Computed values

When a triclinic La17TmSc6O36(10-2) slab (P1) is calculated with r2SCAN, the surface energy is 1.14 J/m².
When a tetragonal MgHgCd2S4(110) slab (I-42m) is calculated with r2SCAN+rVV10, the surface energy is 0.58 J/m².
When the (100) surface of Zn5SeS4 (I-4m2) is calculated with r2SCAN+rVV10, the surface energy is 0.65 J/m².
When a hexagonal Zr6NiAl2(20-21) slab (P-62m) (ISPIN = 1) is calculated with r2SCAN, the surface energy is 1.84 J/m².
We ran r2SCAN+U on the (110) surface of BaCaMoF7 (P21/c) and found that its surface energy is 0.47 J/m².
When a trigonal CdBiAs(01-12) slab (P3m1) is calculated with r2SCAN+rVV10, the surface energy is 0.60 J/m².
We ran r2SCAN on a tetragonal MgPd5Ag2(114) slab (I4/mmm) and found that its surface energy is 1.28 J/m².
When the (311) surface of Ni20Ga3B6 (Fm-3m) (no spin) is calculated with RPBE, the surface energy is 1.98 J/m².
When a monoclinic Li2CuCo2O6(021) slab (C2/m) is calculated with r2SCAN, the surface energy is 1.10 J/m².
We ran r2SCAN+rVV10 on the (311) surface of Sc3SbTe2 (Cmcm) and found that its surface energy is 1.02 J/m².
We ran r2SCAN on a monoclinic Mo6Fe3NiN2(111) slab (P21) and found that its surface energy is 2.73 J/m².
When a cubic Laves phase PrPt2(331) slab is calculated with r2SCAN, the surface energy is 1.47 J/m².